BN [F-43m], S on N's site next to a vacancy of N, charge +1, spin 1/2, about Cs symmetry, nucleus: B with 4 N at 1.55 to 1.56 Å, 2.48 Å from the atom with the most spin, mean of 3 alike by HSE06 (remark: a lower, rearranged state exists) → ¹¹B quadrupolar coupling constant C_Q 0.26 MHz, quadrupole asymmetry parameter 0.78, spin-up minus spin-down electron count in the atom's Voronoi cell 0.008 electrons, s-orbital spin population in the atom's PAW sphere 0.002 electrons, p-orbital spin population in the atom's PAW sphere 0.004 electrons